When Pt$_\text{Fe}$ (next to 4 Fe and 4 Si) in D03 Fe$_{3}$Si (1 of 24 replaced) is calculated with DFT (r2SCAN), the density of states N(E) averaged over approximately E$_{F}$ ± 0.4 eV is 0.674 states/eV per atom, the spin polarization around the Fermi energy is -38.50 %, the cell spin magnetic moment is 51.37 Bohr magnetons and the largest local magnetic moment (spin contribution) is 2.728 Bohr magnetons.
We ran TASK on the (110) surface plane of MgHgSe$_{2}$ [I$\bar{4}$2d, No. 122] (4.2 Å thick film) and found that its E$_{vac}$ − E$_{CBM}$ is 3.14 eV.
When the (100) surface plane of SrAu$_{2}$Al$_{2}$ [P4/nmm, No. 129] (6.7 Å thick film) is calculated with DFT (r2SCAN), the E$_{vac}$ − E$_{F}$ is 3.54 eV.
We ran DFT (r2SCAN) on Cu$_{3}$SbS$_{4}$ [P$\bar{4}$3m, No. 215] and found that its density of states N(E) averaged over approximately E$_{F}$ ± 0.4 eV is 0.310 states/eV per atom.
We ran GAM on the (010) surface plane of MgPdGa [Pnma, No. 62] (6.3 Å thick film) (remark: doubtful) and found that its density of states N(E) averaged over approximately E$_{F}$ ± 0.2 eV is 0.437 states/eV per atom.
When RbMgAgTe$_{2}$ [I$\bar{4}$m2, No. 119] is calculated with DFT (PBEsol), the CBM effective mass is 0.16 m₀.
When the (11$\bar{2}$0) surface plane of HgZn$_{3}$S$_{3}$Te [P3m1, No. 156] (8.0 Å thick film) is calculated with PET-OMat-S (machine-learned potential), the surface energy is 0.14 J/m².
We ran DFT (PBEsol) on Bi$_\text{Si}$ (next to 3 Ge and 1 Sn) in Sn$_{5}$Ge$_{4}$Si$_{3}$ [P3m1, No. 156] (1 of 9 replaced) (remark: doubtful) and found that its ΔE$_{sub}$ is 0.04 eV.